First-principles data

When SiH2I2 on NiSi(111) with mixed Ni/Si termination and an iPr-dad precoverage of 0.6 per nm² (1.54 nm² cell, iPr-dad: 1,4-diisopropyl-1,4-diazabutadiene) is calculated with RPBE//rev-vdW-DF2 (remark: the same calculation in rev-vdW-DF2 missed its lab check on clean surfaces; an adsorbed state may be short-lived), the ΔE_ads (negative for stable adsorption) is -0.59 eV. We ran RPBE ΔSCF on r2SCAN+rVV10 geometries on a surface Co atom (bonded to 9 Co, and to Mo of the adsorbate; level with the adsorbate-free surface's top heavy atom; one of 2 alike) beside the adsorbed product of the step MoCl3* → MoCl2* + Cl* (earlier: MoCl5 dissociates at its bond to Cl, then the fragment gives Cl to the face) on Co(0001) (clean surface) (surface coverage 1.19 nm⁻²) (remark: its lab check passed, but had no case like this; its calibration, in a metal, may not carry over; the product may have lower forms; about the mean of a spin-split line) and found that its E_B(Co 2p3/2) (E_F = 0, calibrated to one experimental line) is 778.62 eV. We ran optB86b-vdW on a parallel WSi2N4 bilayer with the top layer sliding from AbBcBbA BcCaCcB to AbBcBbA CaAbAaC stacking (anion sites in capitals, lowest plane first, at a biaxial strain of -2%) (remark: not checked against measurements) and found that its in-plane lattice parameter a constrained to the monolayer value with the stated strain applied is 2.850 Å, its change in the electrostatic potential offset (upper vacuum plateau minus lower) is -222.7 mV, its switchable vertical polarization in 2D (half the absolute difference in areal dipole density between the two states) is 0.986 pC/m, its peak interlayer shear stress τ_max is 432 MPa, its single-layer 2D elastic constant C11 is 629.1 N/m and its single-layer 2D elastic constant C12 is 195.0 N/m. We ran rev-vdW-DF2 on Al(CH3)2Cl on Al/Rh-terminated RhAl(110) with 15.8 preadsorbed Al atoms/nm² (1.01 nm² surface supercell) (remark: this method missed its lab check on clean surfaces) and found that its ΔE_ads (negative for stable adsorption) is -1.32 eV and its E_ads − E_ads(clean surface), positive if weaker is 0.30 eV. We ran harmonic transition-state theory on rev-vdW-DF2 on the reaction Ni(CH2CHCH2)2* → Ni(CH2CHCH2)* + CH2CHCH2* on Si-terminated NiSi2(111) precovered with 5.2 CH2CHCH2 per nm² (1.15 nm² surface supercell) (remark: this method missed its lab check on clean surfaces' barriers; the surface itself rearranges; it may split as it lands; the layer has a lower arrangement that the search missed; the layer rearranges into a higher form than its reference, and a lower one may exist; the search may have missed a lower arrangement of the layer; may be too fast, as any rise to the separated fragments isn't counted) and found that its log₁₀ of the forward rate constant k_f (s⁻¹) at 200 °C is 1.4, its log₁₀ of the forward rate constant k_f (s⁻¹) at 300 °C is 2.9 and its log₁₀ of the forward rate constant k_f (s⁻¹) at 400 °C is 4.0. We ran HSE06 on r2SCAN geometries on a Ga atom (bonded to 6 O; 3.90 Å from the defect) at an O vacancy holding one H (charge -1; as H on metal; the missing O was bonded to 1 In, 2 Ga and 1 Zn; nearest metals Ga at 1.8 Å, In at 1.9 Å, Ga at 2.3 Å, Zn at 2.3 Å and Ga at 3.5 Å) in amorphous In-Ga-Zn oxide (In:Ga:Zn = 3:2:1) (remark: such values missed their lab check; a learned potential made the glass; metals trap two of the electrons, and in HSE06 such forms are almost never as stable as charge +1) and found that its ⁷¹Ga quadrupole coupling constant (C_Q) is 16.8 MHz. When the reaction TiBr4* → TiBr3* + Br* on Si-terminated C54-TiSi2(111) precovered with 8.8 CH3 per nm² (1.36 nm² cell) is calculated with r2SCAN+rVV10//rev-vdW-DF2 (remark: the same calculation in rev-vdW-DF2 missed its lab check on clean surfaces' barriers; the surface itself rearranges; the layer rearranges into a higher form than its reference, and a lower one may exist; may include a further rebuilding of the surface), the activation barrier relative to the adsorbed reactant is 1.41 eV and the E_TS relative to the gas-phase reactant is 0.81 eV. When an ordered monolayer of the phosphonic acid C2H7O3P (R-PO(OH)2 → RPO3H* + ½ H2, R = ethyl) on bare Ag(111) (4.63 molecules per nm², 1 per cell) is calculated with optB88-vdW on rev-vdW-DF2 geometries (remark: not checked against measurements; noisy by about 0.05 eV), the substrate workfunction (WF) before SAM deposition is 4.77 eV.